compound, system, method, remark, result
Si3Ge (P-4m2) with Ga on 1.56% of the Ge sites (1.9×10²⁰ cm⁻³), "ordered alloy, periodic array of neutral dopants, at the undoped r2SCAN lattice, no spin-orbit coupling", r²SCAN, not checked against measurements, Fermi level below the valence band edge (undoped host with as many holes in rigid bands) 0.124 eV; density of states at the Fermi level (undoped host with as many holes in rigid bands) 2.6e+21 per eV per cm³
InAlP2 (P-4m2) with C on 6.25% of the P sites (1.4×10²¹ cm⁻³), "ordered alloy, periodic array of neutral dopants, at the undoped r2SCAN lattice, no spin-orbit coupling", HSE06 on r2SCAN geometries, not checked against measurements, Fermi level below the valence band edge (undoped host with as many holes in jellium) 0.317 eV
"C-substituted GaAlAs₂ (P-4m2, 1.56% of As atoms replaced, dopant density 3.4×10²⁰ cm⁻³)", "neutral dopants arranged periodically in an ordered alloy, fixed undoped r2SCAN cell, without spin-orbit interaction", TASK on r2SCAN geometries, not checked against measurements, Fermi level below the valence band edge (undoped host with as many holes in rigid bands) 0.126 eV; density of states at the Fermi level (undoped host with as many holes in rigid bands) 4.5e+21 per eV per cm³
heavily doped AlP (F-43m) with 1.56% substitution of Al by Mg ([Mg] = 3.8×10²⁰ cm⁻³), "periodic dopants in charge state q = 0, undoped lattice parameters from r2SCAN, w/o SOC", TASK on r2SCAN geometries, not checked against measurements, Fermi level below the valence band edge (undoped host with as many holes in rigid bands) 0.082 eV; density of states at the Fermi level (undoped host with as many holes in rigid bands) 6.8e+21 per eV per cm³